Computed values

r²SCAN+rVV10 predicts that the reaction Ru(chd)(CO)2* + H2 → Ru(chd)(CO)(H2)* + CO (with the co-reactant's H-H bond parted) on amorphous Si3N4 with 4.3 NH2 and 4.3 NH per nm², carrying the product of Ru(chd)(CO)3 → Ru(chd)(CO)2* + CO (1.16 nm² cell) (remark: not checked against measurements; its edge-sharing tetrahedra may be unusually reactive; one patch of a glass that a learned potential made; the slab has a lower form) has an E(adsorbed products) − E(separated reactants) of 1.13 eV, a ΔE, separated reactants → separated products of 1.41 eV and a reaction energy for desorption of the gaseous product of 0.28 eV.

rev-vdW-DF2 gives the conversion of CH* + O* to OH* + C* on the W(110) slab (remark: not checked against measurements) a reaction energy at infinite separation of the adsorbed species of 1.39 eV.